Computed values

CaCoPt4AuSn (P4/mmm, No. 123)
functional: DFT-r2SCAN
magnetization M: 0.00 μB/atom

PrPdTl (P-62m, No. 189)
functional: DFT-r2SCAN
formation energy: -0.71 eV/atom

PaO(BO3) (P-1, No. 2)
functional: DFT-r2SCAN
formation energy: -3.25 eV/atom

AgMg8Cd7Te16 (P-4, No. 81)
functional: DFT-r2SCAN
K0: 39 GPa